Simulation summary

formula  system  method  remark  E(+1/0) − E$_{V}$ in terms of the 4H-SiC valence band edge [eV]  E$_{C}$ − E(+1/0) for 4H-SiC [eV]  (+1/0) charge transition level above the a-SiO$_{2}$ VBM [eV]  conduction band minimum of amorphous SiO$_{2}$ minus the (+1/0) charge transition level [eV]
C interstitial near the SiO$_{2}$/4H-SiC(11$\bar{2}$0) interface  2.5 Å into the amorphous SiO2 from interface 2, bonded to 2 O + 1 Si at charge +2, bonded to 2 O + 1 Si at charge -2  DFT-HSE06  one site in one model; includes a wider rearrangement of the stack; the defect moves or rebonds away from this site; this method missed its lab check  0.89  2.24  3.05  4.42